Calculated properties

| Compound | Space group | Functional | Result |
|---|---|---|---|
| Cs2NpSe3 | C2/m | HSE06 | calculated least direct gap 2.07 eV |
| RbGeVSe3 | No. 11 | HSE06 | calculated least direct gap 0.25 eV |
| LaCm3O4Br4 | No. 38 | HSE06 | calculated least direct gap 5.38 eV; calculated band gap with spin-orbit coupling 5.00 eV |
| AgSbSe2F6 | No. 15 | HSE06 | calculated least direct gap 2.78 eV; calculated band gap with spin-orbit coupling 2.75 eV; calculated least direct gap with spin-orbit coupling 2.75 eV |
| Fr2NpO4 | No. 139 | HSE06 | calculated least direct gap 3.31 eV |
| BiScMoO6 | No. 163 | HSE06 | calculated least direct gap 2.26 eV; calculated band gap with spin-orbit coupling 1.54 eV; calculated least direct gap with spin-orbit coupling 1.97 eV |
| EuIrTlH6 | No. 216 | r²SCAN | calculated least direct gap 0.24 eV; calculated band gap with spin-orbit coupling 0.00 eV |
| CsAuP2S7 | No. 15 | HSE06 | calculated least direct gap 2.48 eV; calculated band gap with spin-orbit coupling 2.44 eV; calculated least direct gap with spin-orbit coupling 2.50 eV |